DFT-r2SCAN gives NiCuZnAl in P4mm an electrons per atom (filled shells, Al 3p) of 2.7 and a band centre from the Fermi level (filled shells, Al 3p) of -4.49 eV.

DFT-r2SCAN gives YScRuRh in F-43m an electrons per atom (filled shells, Y 4d) of 2.1, a band centre from the Fermi level (filled shells, Y 4d) of -2.31 eV, an electrons per atom (filled shells, Sc 3d) of 1.7, a band centre from the Fermi level (filled shells, Sc 3d) of -1.94 eV, an electrons per atom (filled shells, Ru 4d) of 7.6 and a band centre from the Fermi level (filled shells, Ru 4d) of -1.65 eV.

DFT-r2SCAN predicts that Ba3LaO4 in I4/mmm has an electrons per atom (filled shells, O 2p) of 5.1 and a band centre from the Fermi level (filled shells, O 2p) of -4.35 eV.

r2SCAN+U gives Ba2CoTaO6 in I4/mmm an electrons per atom (filled shells, O 2p) of 5.1 and a band centre from the valence band top (filled shells, O 2p) of -1.97 eV.

DFT-r2SCAN gives ScCu9In2 in R-3m an electrons per atom (filled shells, In 5p) of 2.6 and a band centre from the Fermi level (filled shells, In 5p) of -3.78 eV.

r2SCAN+rVV10 predicts that AuGeSb in C2 has an electrons per atom (filled shells, Au 5d) of 9.6, a band centre from the Fermi level (filled shells, Au 5d) of -5.02 eV, an electrons per atom (filled shells, Ge 4s) of 1.5, a band centre from the Fermi level (filled shells, Ge 4s) of -8.70 eV, an electrons per atom (filled shells, Ge 4p) of 2.8 and a band centre from the Fermi level (filled shells, Ge 4p) of -3.34 eV.

DFT-r2SCAN gives BaBiTeO6 in P312 an electrons per atom (filled shells, Te 5s) of 0.7, a band centre from the Fermi level (filled shells, Te 5s) of -10.38 eV, an electrons per atom (filled shells, Te 5p) of 1.2, a band centre from the Fermi level (filled shells, Te 5p) of -6.18 eV, an electrons per atom (filled shells, O 2p) of 5.0 and a band centre from the Fermi level (filled shells, O 2p) of -3.37 eV.

DFT-r2SCAN predicts that Sc3ZnO in Cmcm has an electrons per atom (filled shells, Sc 3d) of 1.9, a band centre from the Fermi level (filled shells, Sc 3d) of -1.60 eV, an electrons per atom (filled shells, Zn 3d) of 9.9, a band centre from the Fermi level (filled shells, Zn 3d) of -7.17 eV, an electrons per atom (filled shells, O 2p) of 5.0 and a band centre from the Fermi level (filled shells, O 2p) of -6.37 eV.

r2SCAN+rVV10 predicts that C3H8O6P2Zn in P21/c has an electrons per atom (filled shells, Zn 3d) of 9.9, a band centre from the valence band top (filled shells, Zn 3d) of -3.52 eV, an electrons per atom (filled shells, H 1s) of 0.6, a band centre from the valence band top (filled shells, H 1s) of -4.72 eV, an electrons per atom (filled shells, C 2p) of 3.3 and a band centre from the valence band top (filled shells, C 2p) of -3.64 eV.

DFT-r2SCAN gives Fe3Pd12Zn in P4/mmm an electrons per atom (filled shells, Fe 3d) of 6.3, a band centre from the Fermi level (filled shells, Fe 3d) of -4.02 eV, an electrons per atom (filled shells, Pd 4d) of 9.3, a band centre from the Fermi level (filled shells, Pd 4d) of -2.87 eV, an electrons per atom (filled shells, Zn 3d) of 10 and a band centre from the Fermi level (filled shells, Zn 3d) of -6.97 eV.

DFT-r2SCAN gives U2PtCu3Si4 in P-4m2 an electrons per atom (filled shells, U 6d) of 2.9, a band centre from the Fermi level (filled shells, U 6d) of -3.39 eV, an electrons per atom (filled shells, U 5f) of 2.9, a band centre from the Fermi level (filled shells, U 5f) of -0.61 eV, an electrons per atom (filled shells, Pt 5d) of 9.0 and a band centre from the Fermi level (filled shells, Pt 5d) of -4.41 eV.

DFT-r2SCAN predicts that Zn2Ga7Al2 in C2/m has an electrons per atom (filled shells, Zn 3d) of 9.9, a band centre from the Fermi level (filled shells, Zn 3d) of -7.97 eV, an electrons per atom (filled shells, Ga 4s) of 1.3, a band centre from the Fermi level (filled shells, Ga 4s) of -5.80 eV, an electrons per atom (filled shells, Ga 4p) of 2.1 and a band centre from the Fermi level (filled shells, Ga 4p) of -4.05 eV.

DFT-r2SCAN predicts that Ta4AlC3 MAX phase has an electrons per atom (filled shells, Ta 5d) of 3.8, a band centre from the Fermi level (filled shells, Ta 5d) of -4.48 eV, an electrons per atom (filled shells, Al 3p) of 2.2, a band centre from the Fermi level (filled shells, Al 3p) of -3.75 eV, an electrons per atom (filled shells, C 2p) of 3.3 and a band centre from the Fermi level (filled shells, C 2p) of -5.40 eV.

DFT-r2SCAN predicts that SrIr4Zn8 in I4/mmm has an electrons per atom (filled shells, Ir 5d) of 8.6, a band centre from the Fermi level (filled shells, Ir 5d) of -2.62 eV, an electrons per atom (filled shells, Zn 3d) of 10 and a band centre from the Fermi level (filled shells, Zn 3d) of -7.43 eV.

r2SCAN+rVV10 predicts that C22H14Cl2F4N6O2Zn in C2 has an electrons per atom (filled shells, Zn 3d) of 10, a band centre from the valence band top (filled shells, Zn 3d) of -5.28 eV, an electrons per atom (filled shells, C 2p) of 2.5, a band centre from the valence band top (filled shells, C 2p) of -5.36 eV, an electrons per atom (filled shells, O 2p) of 4.6 and a band centre from the valence band top (filled shells, O 2p) of -3.14 eV.

DFT-r2SCAN gives Ba20RhRu11O48 in Pm an electrons per atom (filled shells, O 2p) of 5.0 and a band centre from the Fermi level (filled shells, O 2p) of -3.58 eV.